| Compound | System | Method | Remark | Si 2p3/2 core-level binding energy (CLBE, from the surface's pre-adsorption vacuum level, aligned to one measured peak) [eV] | Si 2p3/2 chemical shift referenced to the substrate's own Si 2p3/2 line [eV] |
|---|---|---|---|---|---|
| bare Si(100), with buckled dimers (p(2×2)) | Si atom (in C3H10NSi; bonded to N and 3 C) of reacted SiMe3(NHSiMe3) (split into C3H9Si (on Si) and C3H10NSi (on Si)), coverage 0.85 per nm² | HSE06 ΔSCF on r2SCAN+rVV10 geometries | its lab check passed, but had no case like this; other products may be lower | 105.38 | 1.09 |